Calculated properties

* Ti3GaO6 [R3]: GGA-PBEsol density 5.058 g/cm^3, mean NN distance 1.959 Å, cell parameter a 5.053 Å, unit cell dimension c 13.78 Å, average distance d_avg from Ga to the 6 nearest atoms 2.011 Å, average distance d_avg from Ti to the 6 nearest atoms 2.036 Å
* Zr3Sr2BaO9 [P-3m1, trigonal]: GGA-PBE density 5.472 g/cm^3, mean NN distance 2.258 Å, cell parameter a 5.935 Å, unit cell dimension c 7.265 Å, average distance d_avg from Ba to the 12 nearest atoms 2.983 Å, average distance d_avg from Sr to the 12 nearest atoms 2.959 Å
* ZrHfSrBaO6 [C2/c, monoclinic]: r²SCAN density 6.889 g/cm^3, mean NN distance 2.208 Å, cell parameter a 8.270 Å, unit cell dimension b 8.327 Å, unit cell dimension c 8.269 Å, angle between the a and c axes of the conventional cell 90.00 deg
* Nb2MgPbSr2O9 [P-3m1, trigonal]: GGA-PBE density 6.153 g/cm^3, mean NN distance 2.148 Å, cell parameter a 5.723 Å, unit cell dimension c 7.008 Å, average distance d_avg from Sr to the 12 nearest atoms 2.861 Å, average distance d_avg from Pb to the 12 nearest atoms 2.864 Å